Calculated properties

| crystal | space group | functional | result |
|---|---|---|---|
| NaTl2CeBr6 | P21/c | r2SCAN+U | site-projected magnetic moment of Ce 1.01 μB |
| Mg-Hf-Co compound Mg3HfCo8 | R3m, #160 | DFT (r2SCAN) | site-projected magnetic moment of Hf -0.35 μB |
| Co2Ni | Pnma | DFT (r2SCAN) | site-projected magnetic moment of Ni 0.71 μB |
| V-Cr-Ir compound V6Cr5Ir | Immm, #71 | DFT (r2SCAN) | site-projected magnetic moment of Ir 0.24 μB |